RPBE//r2SCAN+rVV10 gives initially clean InP(110) with 4.1 adsorbed HBr molecules per nm² (1.47 nm² cell) (remark: r2SCAN+rVV10 missed its lab check on level shifts) a shift of the vacuum level from the unmodified surface, relative to the potential deep in the slab of 1.09 eV.
r2SCAN-D4/SMD//B3LYP-D4 gives the aqueous reaction that forms 2 mol of Mo(O)2(OH)2 from 1 mol each of H2O and Mo(O)2(OH)(OMo(O)2(OH)) (undissociated molecules at 1 mol/L in pure water, no explicit solvent) (remark: checked against only a few measurements) a ΔG at 25 °C of 2.4 kJ mol⁻¹.
r2SCAN+rVV10 predicts that the reaction Si-O + HF → Si-F + H-O of one molecule with one Si-O bond in Zn2SiO4 glass (at one 1.63 Å bond picked as typical, with the attacked Si bonded to 4 O, and the leaving O to 1 Si and 2 Zn at angles of 122° and 129° to the bond) (remark: this method missed its lab check on reaction energies; a learned potential made the glass; other bonds change too; the search is unsure in glasses with a metal) has a Gibbs energy of reaction ΔrG (25 °C, all partial pressures 1 bar) of 0.05 eV, a Gibbs energy of reaction ΔrG (400 °C, all partial pressures 1 bar) of 0.64 eV and a Gibbs energy of reaction ΔrG (900 °C, all partial pressures 1 bar) of 1.41 eV.
r2SCAN-D4//ωB97X-D3(BJ) gives the gas-phase dissociative ionization e⁻ + IrCp(CO)(py) → Ir(CO)(py)⁺ + Cp + 2 e⁻ (py: pyridine) (remark: not checked against measurements) an Eth (thermochemical, 0 K) of 10.22 eV.
RPBE//rev-vdW-DF2 gives the decomposition of surface-bound SiF3CH3 to surface-bound CH3 and SiF3 on silicon-terminated CoSi2(111) (remark: not checked against measurements) a reaction energy with each species adsorbed separately of -0.11 eV.
RPBE predicts that the Ti vacancy on the Si/Ti-terminated (001) surface of FeB-type TiSi (ideal cut, lowest-energy termination) (remark: the same calculation in r2SCAN missed its lab check on pure metals' adatoms; a lower path may exist; uses lower magnetic states in which it wasn't relaxed; this ideal face wouldn't be stable in equilibrium) has an Em⊥, migration barrier perpendicular to the [010] direction of 2.66 eV and an effective diffusion barrier across [010], formation energy plus migration barrier, stoichiometric crystal at 300 °C of 3.45 eV.
ωB97M-V/SMD//B3LYP-D4 gives the fifth transition state in the aqueous cleavage of the Si-N bond of Si(NH2)2F-NHSiH3 (a cluster model of silicon nitride) by HF (6 further explicit waters, etchant at 1 mol/L, associative path; at this point: H transfer) a Wiberg bond order between the central Si and the leaving N of 0.52, a net atomic charge of the silicon centre from intrinsic atomic orbitals of 1.85 e and an IAO partial charge of the leaving nitrogen atom of -1.01 e.
a collision-limit estimate on PBE0-D3(BJ) gives the gas-phase reaction GeF(OH)3 → GeF(OH)2 + OH (remark: not checked against measurements) a log10 k∞ (s⁻¹), upper bound, 200 °C of -28.4, a log10 k∞ (s⁻¹), upper bound, 300 °C of -20.3 and a log10 k∞ (s⁻¹), upper bound, 400 °C of -14.7.
r2SCAN-D4//PBE0-D3(BJ) gives the gas-phase reaction Hf(OtBu)4 + H2S → Hf(OtBu)3(SH) + tBuOH (remark: not checked against measurements) a 298 K reaction enthalpy of 33.7 kJ mol⁻¹.
r2SCAN+rVV10 gives a free-standing (011) film of 8 cation layers cut from polar orthorhombic (Pca21) HfO2 (polar axis c, in-plane lattice relaxed, with areas as cut, bare, faces named by its polarization as cut) (remark: not checked against measurements; the film left that phase as it relaxed, and what it became depends on the search) an effective coordination number (ECN) in cation layer 7, counting from the positively polarised face of 6.7 and an effective coordination number (ECN) in cation layer 8, counting from the positively polarised face of 5.9.
r2SCAN+rVV10//rev-vdW-DF2 gives CH3CNCH3(ads) on NiSi(111) with Ni/Si termination (remark: the same calculation in rev-vdW-DF2 missed its lab check) a formation energy taking CH4(g), NH3(g) and H2(g) as reference states of 2.06 eV.
LAK on r2SCAN geometries predicts that an O atom (of a hydroxyl; neighbours In at 2.14 Å (which has 6 O), In at 2.18 Å (6 O), In at 2.22 Å (6 O); H at 1.020 Å; 1.02 Å from the defect) at interstitial H (charge -1; as a hydroxyl; nearest metals Zn at 2.4 Å, Zn at 2.6 Å, Ga at 2.7 Å, In at 2.8 Å and In at 2.8 Å) in amorphous In-Ga-Zn oxide (In:Ga:Zn = 4:2:3) (remark: such values missed their lab check; a learned potential made the glass; metals trap two of the electrons, and in HSE06 such forms are almost never as stable as charge +1) has a ¹⁷O quadrupole coupling constant (C_Q) of -3.86 MHz and an asymmetry parameter η of the electric field gradient tensor of 0.33.